{"formula": "SnAl2ZnAs4", "sg": "I-42m", "xc": "PBEsol, with HSE06's band energies", "electron momentum relaxation time [fs]": 180, "electron mobility along the highest-mobility axis (full matrix elements) [cm² V⁻¹ s⁻¹]": 1900, "magnitude of the thermoelectric power α for electron doping of 10¹⁸ cm⁻³ within that model [μV K⁻¹]": 320, "HSE06 electron DOS effective mass [m0]": 0.30, "electron mobility perpendicular to the c axis in a tetragonal, trigonal or hexagonal crystal [cm² V⁻¹ s⁻¹]": 1900, "n-type weighted mobility μn(md*/m0)^(3/2) [cm² V⁻¹ s⁻¹]": 270}